First-principles data

Formula	Case	Theory	Remark	Lowest formation energy of an interfacial Cu vacancy (against bulk Cu) [eV]	Lowest formation energy of an interfacial Cu interstitial (against bulk Cu) [eV]
coincidence interface of Cu(111) with Al-terminated wurtzite AlN(0001)	13:9 coincidence cell, rotation angle 13.9°, AlN strained by -2.2% and -2.2%	r²SCAN	an idealized interface	1.12	2.27